| Formula | Space group | Functional | Remark | Result |
|---|---|---|---|---|
| Cs2NiSe16 | P4212 | HSE06 | - | calculated direct band gap 2.06 eV |
| cubic dysprosium digermanate | Fd-3m | HSE06 | 4f levels left out | calculated direct band gap 5.30 eV; calculated band gap in the presence of spin-orbit coupling 5.17 eV |
| tetragonal gadolinium oxide bromide | P4/nmm | HSE06 | - | calculated direct band gap 5.56 eV; calculated band gap in the presence of spin-orbit coupling 5.40 eV |
| rhombohedral As6 Mg3 Si3 Te1 Zn1 | R3 | r2SCANh | - | calculated direct band gap 2.27 eV; calculated band gap in the presence of spin-orbit coupling 2.14 eV; mass density 3.97 g/cc; energy above the convex hull of competing phases 51 meV/atom |